Calculated properties

crystal & symmetry & method & calculated density [g/cm³] & energy above the convex hull of competing phases [meV per atom] & atomization energy per atom [eV atom⁻¹] \\
\hline
Ge$_3$SiO & P3 & r2SCAN meta-GGA & 4.42 & 108 & 4.63 \\